Formula  Space group  Functional  DOS within ~0.4 eV of E_F [states/eV per atom]
La₅ScAs₆  C2/m  optB88-vdW  0.162
NbVN₂  Imm2  r2SCAN  0.177